Simulation summary

GaSe-supported ZrSSe layer (Se-Zr-S bottom to top) in AbbA CaB registry, stacking notation starts at the bottom, capitals mark anions, common in-plane lattice imposed on the layers by HSE06-D3(BJ) on r2SCAN+rVV10 geometries (remark: not checked against measurements) -> electrostatic potential of the top vacuum region relative to the bottom one 86.3 mV
bilayer of GaSe-type Ga2SSe (S-Ga-Ga-Se from the bottom) on HfS2 in AbC AbbA stacking, stacking notation starts at the bottom, capitals mark anions, common in-plane lattice imposed on the layers by optB86b-vdW (remark: not checked against measurements) -> electrostatic potential of the top vacuum region relative to the bottom one 258.3 mV, rigid-layer shear (C) mode frequency 16.4 1/cm, LB mode frequency (rigid-layer approximation) 29.5 1/cm
a parallel bilayer of GaSe-type AlSe on PtSe2 midway between AbC AbbA and AbC BccB stacking, sites lettered from the bottom, anions in capitals, strained to a common lattice by HSE06-D3(BJ) on r2SCAN+rVV10 geometries (remark: not checked against measurements) -> electrostatic potential of the top vacuum region relative to the bottom one 129.7 mV
a bilayer of GaSe-type GaInSe2 (Se-In-Ga-Se from the bottom) on ZrSe2 in AbC CbbC stacking, sites lettered from the bottom, anions in capitals, strained to a common lattice by rev-vdW-DF2 (remark: not checked against measurements) -> electrostatic potential of the top vacuum region relative to the bottom one 358.2 mV
a bilayer of SnSSe (S-Sn-Se from the bottom) on SnS2 in AbC CbA stacking, sites lettered from the bottom, anions in capitals, strained to a common lattice by optB86b-vdW (remark: not checked against measurements) -> electrostatic potential of the top vacuum region relative to the bottom one 325.4 mV